Relaxed structures from a DFT study of an O vacancy near the interface of amorphous Y2O3 on amorphous SiO2

They can include metastable forms and reference structures, such as a clean host or a free molecule. Learned potentials proposed many of the starting structures, and made any amorphous part.

A periodic cell (O259Si70Y80), relaxed in HSE06:
409
Lattice="11 11 0 -11 11 0 0 0 24.2653" pbc="T T T"
Y 1.203 11.948 0.012
Y -9.796 11.955 0.004
Si 1.225 5.889 0.161
Si 1.231 16.888 0.166
Y -1.965 6.693 0.419
Y -1.956 17.691 0.446
O -0.602 2.286 0.537
O -0.243 5.295 0.515
Y -3.711 9.646 0.499
Y 7.294 9.641 0.491
O -0.602 13.28 0.544
O -0.232 16.29 0.536
Si -6.736 11.89 0.631
Si 4.264 11.89 0.617
O 1.293 7.427 0.699
O 6.955 7.545 0.652
O -4.057 7.552 0.658
O 1.294 18.427 0.7
O 2.363 5.142 1.036
O -2.297 11.27 1.02
O 8.705 11.27 1.006
O 2.379 16.152 1.041
O -5.339 11.266 1.083
O 5.673 11.281 1.053
Y -5.875 6.667 1.155
Y 5.137 6.681 1.176
O -5.482 15.574 1.232
O 5.506 15.56 1.222
O -1.86 8.578 1.457
O -1.858 19.582 1.467
O -7.167 8.362 1.7
O 3.833 8.367 1.701
O -7.728 12.589 1.737
O 3.273 12.585 1.729
O -3.064 14.07 1.701
O 7.93 14.061 1.688
O -10.216 11.084 1.903
O 0.779 11.082 1.915
Y -7.253 14.742 2.091
Y 3.744 14.736 2.106
Y -0.946 3.967 2.265
O -2.395 5.822 2.32
Y -0.943 14.96 2.285
O -2.382 16.833 2.355
O -4.149 9.648 2.633
O 6.836 9.647 2.617
Y 7.126 12.087 2.645
Y -3.867 12.092 2.66
Y 2.074 7.07 2.821
Y -0.855 9.98 2.79
Y 2.079 18.07 2.824
Y -0.853 20.992 2.786
Y -3.361 7.72 3.14
O -5.45 13.68 3.116
O 5.548 13.676 3.112
Y -4.077 4.423 3.205
Y 7.645 7.738 3.168
Y -4.077 15.429 3.223
O -5.117 6.441 3.283
O 5.888 6.454 3.307
Y -9.145 12.081 3.468
Y 1.861 12.074 3.475
O 0.445 2.846 3.551
O 3.289 5.185 3.646
Y -6.208 9.433 3.636
O 0.458 13.848 3.565
O 0.737 8.624 3.739
Y 4.806 9.425 3.67
O 3.309 16.2 3.658
O 0.739 19.627 3.726
O 0.496 5.753 3.785
O 0.522 16.752 3.81
O 8.869 11.525 3.942
O -2.128 11.508 3.96
O -2.212 3.819 4.349
O -7.702 10.747 4.419
O 3.302 10.744 4.426
O -2.209 14.802 4.357
O -7.627 7.928 4.468
O 3.375 7.912 4.453
O -1.97 8.753 4.45
O -4.953 11.365 4.486
O 6.054 11.37 4.484
O -1.95 19.784 4.46
O -8.066 13.54 4.88
O 2.949 13.545 4.877
Y 1.645 4.337 5.002
Y -0.55 7.217 4.982
Y 1.672 15.348 5.037
Y -0.547 18.218 4.979
Y -1.047 2.059 5.1
Y -1.036 13.045 5.114
Y 4.546 6.185 5.194
O -4.707 8.389 5.237
O 6.357 8.415 5.246
Y -5.936 13.181 5.181
Y 5.079 13.189 5.183
Y 4.571 17.203 5.172
O -10.349 11.369 5.282
O 0.662 11.368 5.303
Y -9.039 9.366 5.431
Y 1.984 9.353 5.449
Y -3.418 10.236 5.381
Y 7.605 10.281 5.397
O -4.998 15.299 5.404
O 6.005 15.312 5.384
O -1.83 6.243 6.41
O -1.823 17.243 6.407
O 0.463 3.015 6.541
Y -3.056 4.456 6.521
O 2.86 5.472 6.493
O 0.485 14.016 6.543
Y -3.044 15.442 6.532
O 2.948 16.474 6.516
O -2.71 13.151 6.605
O 8.27 13.156 6.586
O 0.69 18.901 6.631
O 0.661 7.918 6.652
Y 2.114 12.444 6.755
Y -8.902 12.451 6.755
O -6.706 12.507 7.178
O 4.314 12.523 7.184
O -6.837 8.198 7.398
O -4.368 10.445 7.434
O 6.651 10.492 7.444
Y -4.644 8.001 7.476
Y 6.517 7.969 7.452
O -8.86 10.387 7.522
O 2.181 10.391 7.535
O -4.317 5.888 7.962
Y 2.232 6.944 7.985
O -4.244 16.885 7.976
Y 2.325 18.022 7.975
Y 0.062 9.957 8.336
Y 0.048 20.965 8.344
Y -1.086 6.727 8.394
O -2.044 8.867 8.398
Y -6.673 10.288 8.404
Y 4.392 10.362 8.408
Y -3.336 12.178 8.399
Y 7.668 12.214 8.407
Y -1.046 17.706 8.392
O -2.051 19.857 8.384
Y -0.104 3.236 8.637
O -1.952 4.473 8.61
Y -0.087 14.236 8.638
O -1.922 15.469 8.617
O 0.837 16.33 8.732
O 0.809 5.32 8.755
O -1.1 1.128 8.929
O 2.099 2.19 8.938
O -1.092 12.118 8.928
O 2.113 13.191 8.941
Y -6.715 13.866 8.857
Y 4.279 13.894 8.856
O 0.545 8.1 9.209
O 0.566 19.114 9.2
O -4.492 13.897 9.312
O 6.497 13.916 9.326
O 5.872 8.738 9.448
O -5.14 8.753 9.522
Y -3.76 4.947 9.834
Y -3.738 15.926 9.843
O -6.402 12.064 9.926
O 4.606 12.082 9.921
O 2.736 6.973 10.272
Y -3.174 9.08 10.311
Y 7.823 9.084 10.305
O -7.768 9.728 10.346
O 3.255 9.727 10.324
O 2.766 17.997 10.283
O -2.401 6.857 10.359
O -10.298 10.634 10.355
O 0.709 10.62 10.355
O -2.392 17.86 10.356
O -3.26 11.243 10.473
O 7.734 11.247 10.474
O 3.599 4.132 10.624
O 3.613 15.159 10.621
Y 1.618 5.186 10.729
Y 1.631 16.21 10.701
Y 2.551 11.781 10.84
O 0.151 3.385 10.944
Y -8.452 11.789 10.852
O 0.166 14.408 10.932
O -5.486 5.976 11.072
O 5.506 5.952 11.053
Y 4.561 8.03 11.07
Y -6.429 8.053 11.147
Y 1.329 8.598 11.109
Y -1.101 11.733 11.093
Y 9.894 11.738 11.099
Y 1.329 19.609 11.111
O -0.024 6.496 11.517
Y -4.844 12.558 11.502
Y 6.156 12.576 11.507
O -0.015 17.504 11.505
O -1.257 9.468 11.631
O -1.255 20.466 11.619
Si 4.662 4.737 11.724
Si -1.607 6.393 11.709
Si 4.666 15.757 11.734
Si -1.597 17.397 11.703
O -2.262 4.9 11.888
O -2.25 15.902 11.884
O -2.7 13.301 12.05
O 8.293 13.3 12.061
O -5.316 14.581 12.111
O 5.682 14.598 12.124
O 0.848 1.438 12.415
O 6.432 9.044 12.35
O -4.573 9.054 12.387
O 0.859 12.45 12.391
Si 0.472 2.983 12.493
Si 0.485 13.996 12.476
O -6.871 11.931 12.571
O 4.124 11.942 12.559
O -7.931 8.405 12.817
O 3.081 8.375 12.781
Si -2.288 3.593 12.899
O 3.701 5.414 12.931
Si -2.278 14.59 12.892
O 1.646 15.058 12.946
O 3.705 16.438 12.936
O 1.636 4.045 12.955
O -2.069 7.345 12.957
O -2.054 18.343 12.958
Si -1.462 8.851 13.103
Si -1.457 19.853 13.095
O -0.786 3.324 13.444
O -0.774 14.323 13.432
O 0.029 8.701 13.741
O 0.035 19.717 13.735
Si -4.113 9.714 13.787
Si 6.883 9.703 13.754
O 8.523 9.85 13.849
O 6.236 11.245 13.828
Si 2.393 5.186 13.856
O -2.472 9.85 13.869
O -4.761 11.254 13.859
Si 2.39 16.201 13.852
O 1.355 6.434 14.012
Si -6.417 11.478 14.027
Si 4.582 11.469 14.007
O 1.351 17.447 14.011
O -3.184 4.025 14.149
O -3.175 15.022 14.14
Si 3.463 8.594 14.319
Si -7.543 8.614 14.355
O 4.099 10.043 14.531
O -6.904 10.059 14.573
Si 0.855 7.773 14.802
Si 0.849 18.784 14.802
O -6.543 7.467 14.945
O 4.457 7.451 14.924
O -4.426 8.884 15.144
O 6.57 8.874 15.113
O -4.177 6.271 15.199
O -6.892 12.528 15.16
O 4.117 12.505 15.155
O -4.178 17.262 15.191
O 2.145 8.587 15.261
O 2.135 19.59 15.291
O 2.685 4.738 15.363
O 2.68 15.751 15.36
Si -3.653 4.779 15.479
Si -3.65 15.772 15.471
Si -5.092 7.509 15.671
Si 5.906 7.503 15.653
O 0.09 4.221 15.968
O 0.089 15.222 15.966
O -0.032 7.538 16.116
O -4.877 14.921 16.063
O 6.118 14.934 16.074
O -0.055 18.55 16.104
Si 1.641 4.128 16.44
O 1.973 13.558 16.443
Si 1.642 15.123 16.431
O 1.973 2.564 16.478
O -2.41 4.801 16.528
O -2.41 15.797 16.524
Si -7.65 12.745 16.57
Si 3.348 12.738 16.555
O -1.616 2.296 16.849
O -1.615 13.293 16.848
Si -1.168 3.844 16.921
Si -1.169 14.842 16.918
O -5.21 7.465 17.304
O 5.784 7.469 17.286
O -8.131 11.392 17.294
O 2.859 11.393 17.291
O -4.12 12.681 17.308
O 6.876 12.684 17.299
O 4.361 13.62 17.447
Si -5.08 14.006 17.361
Si 5.911 14.005 17.361
O -6.631 13.621 17.461
Si -0.414 7.902 17.642
O -1.913 8.489 17.636
Si -0.422 18.901 17.637
O -1.924 19.479 17.646
O 1.737 4.924 17.85
Si -2.604 12.56 17.901
Si 8.391 12.559 17.895
O 1.741 15.901 17.852
O -6.826 9.327 17.989
O 4.169 9.329 17.981
O -4.203 9.702 18.105
O 6.791 9.702 18.097
O -2.057 11.07 18.135
O 8.937 11.068 18.124
Si -5.417 8.673 18.372
Si 5.578 8.672 18.36
O 0.524 8.958 18.433
O -0.655 15.053 18.45
O 0.514 19.959 18.429
O -0.652 4.056 18.452
O -0.326 6.557 18.488
Si -2.656 9.628 18.499
Si 8.336 9.628 18.498
O -0.313 17.551 18.472
Si -7.561 10.629 18.581
Si 3.439 10.633 18.576
O 6.337 14.842 18.681
O -4.645 14.854 18.671
Si 0.44 5.185 18.816
Si 0.442 16.177 18.811
O -6.521 11.64 19.283
O 4.484 11.644 19.271
O -2.624 13.313 19.337
O 8.369 13.308 19.334
O -8.619 10.144 19.694
O 2.387 10.151 19.697
Si 1.097 9.216 19.931
Si -3.831 14.216 19.92
Si 7.161 14.205 19.924
Si 1.087 20.216 19.927
O -5.393 8.433 19.978
O 5.601 8.428 19.966
O -2.507 9.253 20.076
O 8.481 9.265 20.077
O 0.896 5.228 20.347
O 0.887 16.227 20.345
O 1.38 7.819 20.717
Si -5.994 12.131 20.721
Si 4.995 12.127 20.718
O -4.854 13.268 20.717
O 6.146 13.254 20.729
O 1.359 18.82 20.721
O 0.057 10.065 20.843
O 0.048 21.07 20.835
O -3.274 4.375 20.855
O -3.267 15.383 20.855
O 3.278 17.064 21.037
O 3.291 6.051 21.05
Si 1.71 6.306 21.24
Si 1.696 17.306 21.24
O -2.627 6.891 21.335
O -2.622 17.899 21.333
Si -5.52 9.213 21.424
Si 5.466 9.201 21.417
O -5.325 10.825 21.359
O 5.644 10.815 21.361
Si -2.695 8.495 21.47
Si 8.299 8.503 21.47
O -7.231 12.775 21.52
O 3.753 12.78 21.503
O -5.136 6.084 21.629
O 5.876 6.089 21.647
Si -3.588 5.651 21.788
Si -3.575 16.656 21.795
Si 4.382 5.791 22.218
O 4.187 8.826 22.212
O -6.801 8.852 22.223
O -4.083 8.886 22.231
O 6.906 8.886 22.226
Si 4.37 16.793 22.201
Si -0.306 10.031 22.426
Si -0.31 21.039 22.42
O -6.584 15.176 22.517
O 4.391 15.18 22.501
O -1.55 8.935 22.563
O -1.561 19.953 22.564
O 1.313 6.07 22.78
Si -7.34 13.763 22.8
Si 3.642 13.764 22.788
O 1.309 17.063 22.782
O -0.813 11.455 23.04
O 10.195 11.466 23.032
O -3.246 5.262 23.311
O 0.999 9.775 23.284
O -2.977 12.898 23.335
O 8.03 12.904 23.32
O -3.221 16.263 23.314
O 0.998 20.778 23.274
O 2.226 2.721 23.426
O 2.21 13.716 23.418
O 4.044 6.604 23.545
O 4.036 17.612 23.525
Y -8.133 8.731 23.928
Y 2.872 8.724 23.933
O -6.25 13.18 23.94
O 4.737 13.182 23.921
O -7.713 10.907 24.115
O 3.287 10.903 24.108
Y -4.195 14.424 24.132
Y 6.793 14.411 24.12
Si -1.748 12.347 24.167
Si 9.254 12.352 24.158
